Simulation summary

W vacancy (V_W) in amorphous W36Si14N50 (arithmetic mean over sites) was studied in RPBE on r2SCAN geometries (remark: not checked against measurements; a learned potential made the glass; some hops don't start from their lowest state; sites were chosen for an easy hop of the host's atom), where its barrier for a neighbouring W atom to hop in equals 1.37 eV.